Relaxed structures from a DFT study of an O vacancy holding one H in amorphous In-Sn oxide (In:Sn = 1:1)

They can include metastable forms and reference structures, such as a clean host or a free molecule. Learned potentials proposed many of the starting structures, and made any amorphous part.

A periodic cell (In28O98Sn28), relaxed in r2SCAN:
154
Lattice="12.6706 0 0 0 12.6706 0 0 0 12.6706" pbc="T T T"
Sn 12.392 1.358 0.172
O 1.64 1.829 0.188
O 4.055 3.719 0.225
O 8.652 4 0.218
In 12.578 6.648 0.152
In 1.932 3.903 0.322
O 11.173 10.038 0.34
In 0.637 10.331 0.349
O 8.97 11.463 0.33
O 6.768 0.997 0.434
O 10.644 2.236 0.46
Sn 3.03 7.648 0.507
In 8.678 1.765 0.621
O 2.278 11.551 0.641
O 12.596 4.566 0.743
O 1.133 8.246 0.827
O 6.297 9.488 0.776
O 4.841 11.806 0.918
In 4.8 1.58 1.097
Sn 6.579 7.496 1.093
In 6.996 11.578 1.066
In 9.923 8.009 1.315
O 6.387 5.389 1.395
O 11.986 12.6 1.55
O 3.575 9.289 1.709
Sn 10.421 11.325 1.829
Sn 4.58 4.706 1.926
O 3.444 6.386 2.008
O 8.294 6.915 1.981
O 11.643 7.334 1.97
Sn 8.226 4.675 2.123
O 12.532 2.383 2.288
Sn 3.369 11.503 2.332
O 9.56 0.471 2.384
O 8.154 2.689 2.497
O 2.484 3.94 2.521
O 0.49 10.236 2.471
O 3.412 0.836 2.564
O 5.364 2.982 2.576
O 9.596 9.687 2.594
Sn 12.361 4.307 2.838
O 10.399 4.68 3.005
O 5.849 7.716 3.02
In 0.52 8.199 3.041
O 7.043 12.497 3.016
O 0.692 6.018 3.147
Sn 11.467 1.032 3.372
O 5.005 10.646 3.356
Sn 4.239 8.755 3.564
In 2.149 2.126 3.762
O 11.128 11.638 3.847
Sn 2.519 5.744 3.87
Sn 8.37 1.276 3.982
O 4.451 5.198 3.999
O 7.811 5.21 4.014
O 2.515 7.837 3.989
O 0.663 0.59 4.134
O 2.522 10.964 4.168
Sn 0.462 11.223 4.217
In 7.509 7.361 4.258
O 0.647 3.581 4.547
Sn 6.595 11.187 4.474
O 10.198 1.863 4.623
In 5.469 3.449 4.632
In 9.892 9.46 4.635
O 7.695 9.558 4.603
O 9.549 7.38 4.726
O 12.268 9.221 4.733
In 9.82 5.32 4.927
O 3.673 2.483 5.228
O 7.32 2.537 5.2
O 7.997 12.407 5.444
O 4.705 9.182 5.502
O 1.771 5.871 5.748
O 5.446 11.85 6.002
In 3.431 10.78 6.247
O 0.292 11.446 6.243
O 6.854 7.29 6.264
O 11.224 4.871 6.417
In 0.573 4.253 6.61
O 5.701 4.264 6.564
O 1.857 9.197 6.586
O 10.384 9.743 6.591
O 8.637 4.851 6.676
Sn 12.464 9.53 6.739
O 2.972 0.022 6.853
In 4.098 1.7 7.111
Sn 7.398 3.235 7.172
Sn 2.05 7.288 7.223
Sn 5.506 8.534 7.229
O 4.083 7.036 7.285
Sn 6.987 12.382 7.26
O 6.261 1.6 7.487
O 1.16 2.42 7.507
In 1.077 0.295 7.582
O 12.625 7.687 7.69
O 6.897 10.123 7.679
Sn 7.695 6.297 7.78
In 4.266 5.004 7.919
O 9.246 2.717 8.114
Sn 10.3 4.528 8.237
O 2.053 5.441 8.176
O 4.159 9.852 8.177
O 8.814 12.335 8.155
In 9.675 10.454 8.362
O 3.907 3.071 8.607
O 9.502 6.505 8.624
O 11.827 10.057 8.643
O 12.212 4.13 8.711
O 11.898 0.535 8.83
O 7.092 4.622 8.757
O 6.466 7.537 8.771
O 1.506 11.196 8.871
O 6.152 12.319 9.133
O 2.029 8.045 9.283
In 9.841 1.029 9.406
Sn 0.703 2.677 9.548
O 1.799 1.034 9.736
Sn 12.49 8.301 9.685
Sn 2.795 9.879 9.742
Sn 6.551 10.446 9.688
O 8.436 9.847 9.93
O 4.237 5.525 10.042
Sn 12.472 11.57 9.963
In 2.049 5.896 10.222
O 9.773 4.5 10.28
O 10.455 11.561 10.378
O 10.665 8.542 10.496
In 5.629 6.969 10.608
O 5.427 9.111 10.587
In 4.144 3.278 10.704
O 1.99 3.797 10.723
O 0.078 6.6 10.659
O 6.16 2.899 10.75
In 7.765 4.087 10.828
In 9.388 6.888 10.824
O 3.699 11.33 10.783
In 6.427 0.832 10.944
O 0.6 9.807 10.884
O 8.556 1.552 10.963
O 12.057 2.514 11.079
O 7.444 6.179 11.24
O 6.465 11.379 11.535
In 2.498 0.254 11.586
Sn 9.657 10.104 11.576
O 4.309 1.304 11.682
O 3.151 9.024 11.705
O 0.281 12.342 11.742
In 10.785 4.065 12.103
Sn 4.745 10.245 12.24
O 2.121 6.023 12.334
O 8.734 8.468 12.35
O 10.535 6.172 12.425
O 4.977 7.185 12.599

A periodic cell (HIn28O97Sn28, charge +1), relaxed in r2SCAN:
154
Lattice="12.6706 0 0 0 12.6706 0 0 0 12.6706" pbc="T T T"
O 4.02 3.674 0.046
O 1.456 1.835 0.17
O 8.575 3.94 0.208
In 1.875 3.857 0.309
O 11.242 10.046 0.377
In 0.698 10.276 0.357
O 9.019 11.406 0.428
O 6.788 0.977 0.455
O 12.52 4.591 0.515
O 10.742 2.368 0.625
Sn 2.999 7.62 0.574
In 8.735 1.722 0.67
O 2.264 11.57 0.698
O 6.282 9.454 0.794
O 1.058 8.181 0.882
O 4.867 11.767 0.914
In 4.867 1.606 1.078
Sn 6.521 7.492 1.125
In 7.02 11.545 1.089
O 6.329 5.401 1.269
In 9.911 7.888 1.374
O 12 0.09 1.554
Sn 4.469 4.732 1.661
O 3.521 9.272 1.743
Sn 10.524 11.313 1.911
O 8.218 6.879 2.045
O 11.611 6.993 2.014
Sn 8.05 4.602 2.105
O 3.511 6.398 2.116
Sn 3.426 11.519 2.344
O 9.576 0.478 2.368
O 2.645 3.918 2.394
O 3.498 0.861 2.494
O 8.073 2.622 2.537
O 5.396 3.191 2.492
Sn 11.959 4.783 2.462
O 0.393 10.196 2.483
O 9.806 9.584 2.651
O 12.509 2.933 2.846
O 10.031 4.738 2.934
O 7.08 12.425 3.049
O 5.768 7.65 3.058
In 0.51 8.128 3.107
O 0.736 5.916 3.15
Sn 11.55 1.226 3.332
O 5.01 10.598 3.364
Sn 4.161 8.717 3.597
In 2.374 2.183 3.784
O 11.199 11.794 3.836
O 0.768 0.696 4.011
Sn 8.438 1.179 4.015
O 7.451 5.08 4.006
O 2.464 7.78 4.018
O 2.524 10.99 4.138
Sn 2.388 5.541 4.151
Sn 0.485 11.318 4.165
In 7.432 7.296 4.271
In 5.835 3.516 4.519
H 4.108 5.333 4.467
O 7.702 9.478 4.547
Sn 6.596 11.12 4.502
O 10.216 1.903 4.612
O 9.465 7.187 4.746
O 12.196 9.171 4.727
In 9.877 9.263 4.689
O 4.172 2.301 4.995
O 1.717 3.777 4.998
In 9.71 5.125 4.972
O 7.495 2.476 5.288
O 4.7 9.201 5.511
O 8.029 12.313 5.471
O 1.315 6.221 5.778
O 5.47 11.828 6.039
O 0.292 11.476 6.186
O 6.826 7.274 6.283
In 3.424 10.807 6.269
O 11.202 4.704 6.394
O 5.751 4.25 6.508
O 1.853 9.272 6.604
O 10.362 9.706 6.607
In 0.629 4.352 6.73
O 8.606 4.828 6.718
Sn 12.456 9.562 6.703
O 2.97 0.088 6.774
In 4.251 1.686 6.944
Sn 7.416 3.192 7.246
O 4.068 7.015 7.21
Sn 2.038 7.357 7.239
Sn 5.48 8.531 7.239
Sn 7.031 12.329 7.294
O 6.323 1.551 7.548
In 1.093 0.303 7.564
O 0.988 2.404 7.55
O 12.615 7.742 7.711
O 6.932 10.083 7.706
Sn 7.669 6.299 7.802
In 4.298 4.984 7.872
O 2.098 5.423 8.112
O 9.252 2.709 8.185
O 4.155 9.846 8.183
O 8.844 12.331 8.21
Sn 10.297 4.518 8.254
In 9.675 10.443 8.382
O 3.894 3.025 8.479
O 9.485 6.516 8.619
O 11.813 10.074 8.629
O 11.903 0.46 8.786
O 12.199 4.23 8.813
O 7.03 4.629 8.764
O 6.423 7.529 8.787
O 1.534 11.194 8.846
O 6.187 12.258 9.166
O 2.08 8.014 9.284
In 9.897 1.021 9.472
Sn 0.617 2.64 9.536
Sn 12.49 8.31 9.655
Sn 6.593 10.389 9.725
O 1.753 1.033 9.814
Sn 2.796 9.867 9.758
Sn 12.493 11.54 9.927
O 4.231 5.463 10.004
O 8.479 9.784 9.977
In 2.073 5.843 10.188
O 9.671 4.525 10.271
O 10.485 11.552 10.434
In 4.098 3.146 10.576
O 0.102 6.574 10.564
In 5.564 6.952 10.614
O 10.719 8.525 10.567
O 5.385 9.096 10.594
O 6.153 2.818 10.661
O 1.91 3.759 10.699
In 9.336 6.939 10.813
O 3.68 11.311 10.816
O 11.775 2.334 10.9
In 7.662 4.12 10.852
O 0.646 9.772 10.856
In 6.485 0.777 10.96
O 8.621 1.465 11.07
O 7.404 6.209 11.241
In 2.492 0.238 11.64
Sn 9.708 10.097 11.64
O 6.502 11.328 11.567
O 4.309 1.26 11.687
O 0.283 12.248 11.735
O 3.104 9.021 11.776
In 10.671 4.053 12.026
O 2.119 6.005 12.339
Sn 4.736 10.219 12.253
O 10.495 6.183 12.399
O 8.776 8.463 12.411
Sn 12.263 1.264 12.624
In 12.562 6.691 12.64
O 4.923 7.165 12.606

A periodic cell (HIn28O97Sn28, charge +1), relaxed in HSE06:
154
Lattice="12.6706 0 0 0 12.6706 0 0 0 12.6706" pbc="T T T"
O 4.008 3.676 0.063
O 1.464 1.843 0.18
O 8.559 3.954 0.219
In 1.869 3.861 0.301
O 11.27 10.105 0.373
In 0.711 10.284 0.365
O 9.017 11.368 0.428
O 6.792 0.973 0.459
O 12.525 4.601 0.525
O 10.722 2.358 0.569
Sn 2.993 7.626 0.575
In 8.724 1.744 0.667
O 2.268 11.575 0.706
O 6.293 9.435 0.79
O 1.055 8.183 0.863
O 4.877 11.731 0.916
In 4.872 1.602 1.08
In 7.028 11.539 1.076
Sn 6.426 7.492 1.224
O 6.295 5.406 1.315
In 9.871 7.909 1.411
O 11.981 0.118 1.546
Sn 4.438 4.72 1.68
O 3.517 9.254 1.768
Sn 10.518 11.335 1.898
O 8.171 6.913 2.04
O 11.592 7.009 1.96
Sn 8.033 4.609 2.112
O 3.505 6.394 2.095
Sn 3.439 11.509 2.339
O 9.559 0.476 2.35
O 2.611 3.924 2.398
Sn 11.929 4.782 2.446
O 3.521 0.848 2.497
O 8.068 2.629 2.535
O 5.359 3.186 2.51
O 0.421 10.195 2.491
O 9.839 9.604 2.664
O 12.438 2.934 2.821
O 10.014 4.782 2.946
O 7.088 12.399 3.038
O 5.722 7.66 3.131
In 0.482 8.136 3.091
O 0.651 5.921 3.208
Sn 11.55 1.218 3.329
O 4.996 10.585 3.39
Sn 4.105 8.73 3.637
In 2.388 2.181 3.786
O 11.223 11.805 3.807
O 0.774 0.705 3.988
Sn 8.431 1.173 3.998
O 7.429 5.094 3.996
O 2.421 7.762 3.996
O 2.53 10.997 4.13
Sn 2.328 5.529 4.158
Sn 0.5 11.331 4.151
In 7.412 7.299 4.306
H 4.045 5.34 4.446
In 5.821 3.509 4.523
O 7.705 9.483 4.544
Sn 6.597 11.115 4.491
O 10.206 1.857 4.601
O 9.448 7.206 4.729
O 12.186 9.169 4.725
In 9.876 9.27 4.701
O 4.15 2.313 5.019
O 1.668 3.764 4.983
In 9.718 5.167 4.985
O 7.481 2.472 5.261
O 4.66 9.178 5.54
O 8.007 12.323 5.455
O 1.331 6.197 5.817
O 5.487 11.785 6.041
O 0.315 11.477 6.168
O 6.834 7.278 6.313
In 3.428 10.805 6.29
O 11.188 4.701 6.396
O 5.734 4.239 6.503
O 1.854 9.264 6.599
O 10.379 9.706 6.613
In 0.619 4.343 6.74
O 8.591 4.828 6.701
Sn 12.47 9.566 6.688
O 2.989 0.085 6.801
In 4.247 1.698 6.961
Sn 7.411 3.182 7.212
O 4.062 7.011 7.224
Sn 2.041 7.359 7.254
Sn 5.468 8.525 7.262
Sn 7.032 12.312 7.284
O 6.326 1.534 7.509
In 1.104 0.305 7.569
O 1.015 2.401 7.565
O 12.631 7.765 7.713
O 6.895 10.066 7.729
Sn 7.655 6.271 7.819
In 4.299 4.991 7.889
O 9.245 2.683 8.128
O 2.105 5.435 8.138
Sn 10.286 4.483 8.245
O 4.135 9.836 8.192
O 8.854 12.294 8.173
In 9.727 10.438 8.4
O 3.93 3.033 8.5
O 9.466 6.46 8.635
O 11.858 10.098 8.613
O 7.033 4.585 8.739
O 11.9 0.47 8.794
O 12.192 4.201 8.784
O 6.398 7.489 8.784
O 1.547 11.22 8.856
O 6.241 12.263 9.174
O 2.085 8.043 9.284
In 9.869 1.003 9.423
Sn 0.644 2.651 9.542
Sn 12.525 8.335 9.647
Sn 6.627 10.398 9.733
O 1.753 1.037 9.83
Sn 2.794 9.886 9.762
Sn 12.511 11.563 9.929
O 4.25 5.48 10.016
O 8.505 9.807 9.977
O 9.668 4.416 10.238
In 2.095 5.853 10.201
O 10.508 11.538 10.417
O 10.74 8.543 10.513
In 4.12 3.157 10.595
O 0.143 6.613 10.564
In 5.587 6.962 10.637
O 5.426 9.104 10.593
O 6.165 2.823 10.714
O 1.937 3.767 10.694
In 7.668 4.13 10.836
In 9.358 6.965 10.806
O 3.678 11.306 10.83
O 11.847 2.375 10.924
O 0.667 9.796 10.853
In 6.503 0.781 10.968
O 8.63 1.413 11.047
O 7.437 6.202 11.169
In 2.499 0.244 11.647
Sn 9.754 10.101 11.634
O 6.499 11.332 11.568
O 4.31 1.266 11.702
O 0.287 12.271 11.733
O 3.14 9.017 11.78
In 10.678 4.04 11.995
Sn 4.76 10.211 12.237
O 2.123 6.01 12.34
O 10.52 6.139 12.323
O 8.866 8.467 12.387
Sn 12.278 1.281 12.624
In 12.556 6.689 12.626
O 4.924 7.172 12.612

A periodic cell (In28O98Sn28), relaxed in HSE06:
154
Lattice="12.6706 0 0 0 12.6706 0 0 0 12.6706" pbc="T T T"
In 12.576 6.647 0.135
Sn 12.393 1.368 0.167
O 1.637 1.83 0.211
O 4.034 3.719 0.237
O 8.639 4.012 0.235
O 10.607 2.184 0.326
In 1.917 3.901 0.306
O 11.2 10.078 0.332
O 8.968 11.415 0.339
O 6.772 0.988 0.438
In 0.651 10.331 0.356
Sn 3.025 7.651 0.527
In 8.66 1.79 0.633
O 2.28 11.55 0.65
O 12.606 4.582 0.756
O 1.133 8.243 0.824
O 6.301 9.466 0.781
O 4.851 11.77 0.921
In 4.8 1.573 1.092
In 7.003 11.57 1.058
Sn 6.477 7.497 1.208
In 9.887 8.028 1.345
O 6.34 5.396 1.461
O 11.973 12.614 1.534
O 3.572 9.27 1.749
Sn 10.426 11.34 1.816
Sn 4.532 4.683 1.943
O 11.629 7.354 1.92
O 3.43 6.377 2.018
O 8.245 6.943 1.955
Sn 8.198 4.684 2.125
O 12.425 2.402 2.25
Sn 3.379 11.494 2.326
O 9.555 0.477 2.37
O 8.149 2.7 2.504
O 2.45 3.935 2.518
O 0.503 10.232 2.475
O 3.424 0.821 2.55
O 5.333 2.969 2.577
O 9.647 9.701 2.613
Sn 12.35 4.312 2.83
O 10.404 4.7 3.021
In 0.489 8.202 3.03
O 7.062 12.471 3.009
O 5.805 7.731 3.112
O 0.658 6.026 3.177
Sn 11.459 1.027 3.36
O 4.996 10.646 3.381
Sn 4.189 8.784 3.619
In 2.161 2.118 3.751
O 11.15 11.656 3.828
Sn 2.487 5.751 3.877
Sn 8.366 1.274 3.974
O 4.391 5.151 4.005
O 7.832 5.25 4
O 2.486 7.828 3.995
O 0.669 0.599 4.079
O 2.529 10.966 4.16
Sn 0.473 11.236 4.203
In 7.5 7.379 4.307
O 0.633 3.565 4.521
Sn 6.596 11.19 4.472
O 10.186 1.83 4.612
In 5.424 3.415 4.633
O 7.706 9.575 4.596
O 9.543 7.398 4.718
O 12.274 9.239 4.73
In 9.898 9.464 4.651
In 9.814 5.343 4.925
O 3.665 2.425 5.226
O 7.297 2.542 5.17
O 7.971 12.425 5.436
O 4.68 9.183 5.538
O 1.763 5.846 5.769
O 5.462 11.819 6.011
O 0.333 11.457 6.229
O 6.859 7.299 6.3
In 3.43 10.787 6.277
O 11.197 4.852 6.409
In 0.54 4.229 6.578
O 5.661 4.229 6.558
O 1.864 9.19 6.586
O 10.412 9.755 6.595
O 8.611 4.858 6.661
Sn 12.489 9.546 6.727
O 2.991 0.024 6.897
In 4.103 1.71 7.128
Sn 7.384 3.231 7.132
Sn 2.048 7.284 7.23
O 4.075 7.033 7.279
Sn 5.489 8.53 7.26
Sn 6.987 12.368 7.259
O 6.266 1.584 7.458
O 1.167 2.43 7.508
In 1.089 0.309 7.605
O 12.644 7.711 7.689
O 6.859 10.103 7.705
Sn 7.681 6.274 7.803
In 4.266 5.013 7.938
O 9.231 2.698 8.051
O 8.823 12.295 8.121
Sn 10.284 4.493 8.222
O 2.074 5.47 8.207
O 4.136 9.843 8.194
In 9.728 10.446 8.381
O 3.933 3.077 8.621
O 9.485 6.448 8.639
O 11.874 10.079 8.628
O 12.201 4.109 8.676
O 7.081 4.581 8.726
O 11.884 0.532 8.834
O 6.438 7.5 8.775
O 1.518 11.229 8.895
O 6.197 12.318 9.144
O 2.035 8.078 9.284
In 9.809 1.017 9.35
Sn 0.737 2.722 9.546
O 1.79 1.063 9.745
Sn 12.523 8.322 9.675
Sn 6.586 10.45 9.7
Sn 2.79 9.897 9.754
O 8.463 9.867 9.929
Sn 12.483 11.588 9.968
O 4.267 5.543 10.054
O 9.77 4.391 10.244
In 2.088 5.928 10.239
O 10.684 8.553 10.431
O 10.477 11.542 10.368
In 5.657 6.979 10.642
O 5.464 9.116 10.593
In 4.165 3.291 10.716
O 2.03 3.822 10.715
O 0.125 6.641 10.661
O 6.169 2.905 10.809
In 7.771 4.087 10.8
In 9.41 6.912 10.818
O 3.689 11.326 10.804
In 6.441 0.835 10.948
O 8.54 1.506 10.915
O 0.616 9.826 10.884
O 12.159 2.591 11.113
O 7.482 6.163 11.159
O 6.461 11.379 11.54
In 2.496 0.267 11.591
Sn 9.702 10.103 11.57
O 4.309 1.307 11.691
O 3.186 9.017 11.722
O 0.292 12.368 11.733
In 10.791 4.048 12.069
Sn 4.766 10.239 12.227
O 2.133 6.031 12.341
O 8.82 8.471 12.319
O 10.566 6.128 12.352
O 4.974 7.182 12.62

A periodic cell (In28O98Sn28), relaxed in r2SCAN:
154
Lattice="12.6706 0 0 0 12.6706 0 0 0 12.6706" pbc="T T T"
O 1.469 1.866 0.165
O 4.049 3.746 0.164
O 8.58 3.962 0.207
In 1.924 3.896 0.344
O 6.799 0.984 0.449
O 11.244 10.073 0.383
In 0.698 10.299 0.357
O 9.025 11.435 0.421
O 12.54 4.601 0.52
Sn 2.994 7.643 0.52
O 10.746 2.382 0.618
In 8.741 1.734 0.661
O 2.264 11.591 0.697
O 6.306 9.468 0.772
O 1.056 8.211 0.854
O 4.873 11.773 0.905
In 4.877 1.663 1.094
Sn 6.53 7.49 1.098
In 7.023 11.562 1.082
O 6.296 5.415 1.329
In 9.922 7.904 1.377
O 12.003 0.111 1.571
O 3.514 9.295 1.735
Sn 4.468 4.749 1.94
Sn 10.519 11.336 1.913
O 3.384 6.422 2.016
O 8.229 6.892 2.018
O 11.637 7.021 1.985
Sn 8.036 4.615 2.113
Sn 3.437 11.521 2.338
O 9.577 0.49 2.385
O 2.563 3.892 2.428
O 3.49 0.86 2.493
O 8.135 2.64 2.521
O 5.467 3.108 2.51
Sn 11.967 4.783 2.461
O 0.412 10.203 2.486
O 9.801 9.605 2.648
O 12.479 2.931 2.873
O 10.045 4.771 2.909
O 5.795 7.695 3.018
O 7.076 12.438 3.044
In 0.531 8.129 3.096
O 0.677 5.923 3.249
Sn 11.524 1.232 3.357
O 5.008 10.595 3.368
Sn 4.168 8.694 3.574
In 2.382 2.163 3.82
O 11.198 11.793 3.842
O 0.749 0.708 4.044
Sn 8.399 1.224 4.017
O 7.545 5.104 4.034
O 4.388 5.208 4.044
O 2.478 7.763 4.03
Sn 2.403 5.522 4.136
O 2.526 11.014 4.144
Sn 0.488 11.327 4.162
In 7.426 7.291 4.26
Sn 6.599 11.128 4.492
O 10.187 1.906 4.642
In 5.697 3.584 4.582
O 7.704 9.487 4.555
O 9.471 7.211 4.738
O 12.206 9.175 4.721
In 9.878 9.274 4.686
O 1.761 3.781 5.037
In 9.695 5.138 4.952
O 4.148 2.212 5.061
O 7.437 2.521 5.274
O 4.697 9.178 5.501
O 8.017 12.341 5.466
O 1.393 6.214 5.796
O 5.475 11.808 6.037
In 3.438 10.809 6.246
O 0.289 11.482 6.183
O 6.844 7.282 6.285
O 11.209 4.723 6.381
O 5.75 4.248 6.599
O 1.862 9.283 6.594
O 10.369 9.719 6.604
In 0.638 4.362 6.732
O 8.622 4.834 6.729
Sn 12.464 9.566 6.695
O 2.985 0.067 6.834
In 4.235 1.691 7.025
Sn 7.424 3.198 7.245
Sn 2.066 7.378 7.247
Sn 5.496 8.539 7.232
O 4.087 7.024 7.26
Sn 7.029 12.338 7.288
In 1.087 0.302 7.555
O 6.334 1.557 7.565
O 1.021 2.407 7.562
O 12.631 7.753 7.702
O 6.942 10.094 7.703
Sn 7.68 6.303 7.805
In 4.286 4.979 7.91
O 2.104 5.432 8.126
O 9.271 2.711 8.172
Sn 10.306 4.528 8.245
O 4.164 9.854 8.168
O 8.842 12.339 8.209
In 9.695 10.463 8.384
O 3.894 3.025 8.565
O 9.498 6.534 8.619
O 11.828 10.093 8.622
O 11.895 0.456 8.762
O 12.213 4.227 8.797
O 7.082 4.64 8.797
O 6.449 7.546 8.79
O 1.538 11.19 8.838
O 6.182 12.272 9.162
O 2.081 8.04 9.287
In 9.904 1.034 9.465
Sn 0.642 2.648 9.547
Sn 12.501 8.338 9.647
Sn 2.821 9.894 9.747
Sn 6.608 10.409 9.718
O 1.708 0.996 9.832
Sn 12.513 11.567 9.932
O 4.234 5.482 10.029
O 8.491 9.803 9.974
In 2.047 5.848 10.179
O 9.692 4.534 10.265
O 10.496 11.567 10.425
O 0.069 6.586 10.533
In 5.577 6.973 10.606
O 10.727 8.554 10.558
O 5.383 9.123 10.569
O 6.173 2.847 10.697
In 4.131 3.228 10.675
O 1.923 3.765 10.715
In 9.352 6.964 10.807
O 3.696 11.343 10.812
O 11.787 2.343 10.898
In 7.681 4.152 10.871
O 0.64 9.796 10.86
In 6.484 0.799 10.962
O 8.63 1.473 11.062
O 7.415 6.247 11.272
Sn 9.722 10.121 11.639
O 6.514 11.347 11.557
In 2.506 0.263 11.66
O 4.311 1.303 11.709
O 3.106 9.062 11.753
O 0.271 12.261 11.755
In 10.684 4.067 12.026
Sn 4.754 10.231 12.245
O 2.08 6.043 12.286
O 10.503 6.192 12.387
O 8.802 8.487 12.405
Sn 12.28 1.288 12.639
In 12.567 6.705 12.621
O 4.935 7.233 12.575

A periodic cell (HIn28O97Sn28, net moment 1 μB), relaxed in r2SCAN:
154
Lattice="12.6706 0 0 0 12.6706 0 0 0 12.6706" pbc="T T T"
Sn 12.39 1.347 0.135
O 4.067 3.722 0.109
O 1.635 1.812 0.153
O 8.653 3.983 0.204
In 12.584 6.632 0.179
In 1.939 3.88 0.283
O 11.195 10.041 0.326
In 0.662 10.302 0.344
O 8.987 11.451 0.331
O 6.794 0.957 0.411
O 10.667 2.249 0.497
In 8.695 1.748 0.617
Sn 3.04 7.6 0.562
O 2.297 11.526 0.624
O 12.588 4.536 0.698
O 1.143 8.226 0.843
O 6.294 9.455 0.797
O 4.855 11.778 0.919
In 4.808 1.495 1.056
In 7.013 11.544 1.06
Sn 6.536 7.47 1.152
In 9.909 8.008 1.307
O 6.4 5.365 1.372
O 12.004 12.616 1.541
O 3.578 9.264 1.726
Sn 4.573 4.635 1.826
Sn 10.45 11.319 1.823
O 8.281 6.922 1.997
O 11.625 7.345 1.987
Sn 8.236 4.662 2.106
O 3.561 6.366 2.111
O 12.587 2.405 2.321
Sn 3.371 11.474 2.329
O 9.574 0.461 2.371
O 2.61 3.88 2.43
O 3.416 0.801 2.542
O 8.166 2.677 2.495
O 5.391 2.923 2.465
O 0.497 10.243 2.47
O 9.614 9.689 2.593
Sn 12.359 4.331 2.801
O 0.77 6.008 2.949
O 10.399 4.686 2.991
O 7.059 12.474 3.008
O 5.829 7.681 3.085
In 0.517 8.199 3.054
Sn 11.493 1.036 3.355
O 5.01 10.623 3.354
Sn 4.212 8.742 3.593
In 2.183 2.135 3.71
H 4.884 5.064 3.776
O 11.15 11.653 3.836
Sn 8.397 1.249 3.97
O 7.809 5.192 4.002
Sn 2.423 5.698 4.009
O 2.479 7.85 4
O 0.688 0.609 4.135
O 2.53 10.957 4.174
Sn 0.477 11.235 4.22
In 7.534 7.368 4.27
In 5.587 3.484 4.513
O 0.791 3.733 4.509
Sn 6.596 11.174 4.47
O 10.219 1.864 4.603
In 9.912 9.45 4.632
O 7.711 9.553 4.598
O 9.564 7.367 4.741
O 12.269 9.243 4.741
In 9.809 5.299 4.923
O 3.758 2.536 5.124
O 7.345 2.516 5.183
O 8.007 12.391 5.436
O 4.699 9.209 5.512
O 1.332 6.131 5.747
O 5.454 11.857 5.999
O 0.289 11.476 6.244
O 6.837 7.282 6.259
In 3.427 10.8 6.269
O 11.179 4.801 6.411
O 5.686 4.253 6.492
In 0.548 4.317 6.639
O 1.848 9.246 6.628
O 10.382 9.755 6.588
O 8.609 4.857 6.668
O 2.984 0.07 6.809
Sn 12.458 9.563 6.751
In 4.152 1.736 7.004
Sn 7.387 3.237 7.153
O 4.048 7.023 7.188
Sn 2.008 7.32 7.235
Sn 5.481 8.524 7.225
Sn 6.999 12.372 7.256
O 6.278 1.592 7.475
O 1.102 2.448 7.485
In 1.099 0.321 7.575
O 12.595 7.732 7.734
O 6.892 10.105 7.676
Sn 7.678 6.297 7.782
In 4.281 5.012 7.891
O 9.225 2.721 8.116
O 2.071 5.431 8.126
O 8.825 12.343 8.147
Sn 10.279 4.522 8.241
O 4.159 9.842 8.197
In 9.67 10.458 8.359
O 3.911 3.067 8.54
O 9.482 6.498 8.624
O 12.198 4.178 8.737
O 7.041 4.616 8.728
O 11.815 10.091 8.651
O 11.905 0.557 8.825
O 6.416 7.513 8.761
O 1.522 11.212 8.872
O 6.168 12.301 9.129
O 2.048 8.018 9.285
In 9.849 1.034 9.405
Sn 0.673 2.681 9.525
O 1.799 1.055 9.716
Sn 12.482 8.302 9.704
Sn 6.54 10.421 9.683
Sn 2.778 9.859 9.759
O 8.438 9.851 9.925
Sn 12.474 11.584 9.945
O 4.23 5.519 10.011
In 2.059 5.888 10.211
O 9.757 4.493 10.277
O 10.459 11.579 10.387
O 10.661 8.542 10.49
In 4.139 3.235 10.636
In 5.62 6.947 10.623
O 5.434 9.082 10.601
O 6.163 2.859 10.691
O 1.975 3.793 10.687
O 0.104 6.609 10.685
In 7.752 4.063 10.809
In 9.382 6.886 10.829
O 3.701 11.299 10.788
In 6.451 0.803 10.931
O 0.63 9.803 10.867
O 8.575 1.551 10.968
O 12.019 2.487 11.05
O 7.445 6.152 11.2
O 6.465 11.345 11.534
In 2.498 0.234 11.556
Sn 9.666 10.107 11.569
O 4.315 1.27 11.65
O 3.155 8.981 11.733
O 0.293 12.33 11.729
In 10.777 4.061 12.092
Sn 4.743 10.21 12.246
O 8.744 8.472 12.335
O 2.143 5.998 12.356
O 10.535 6.171 12.428
O 4.973 7.148 12.617
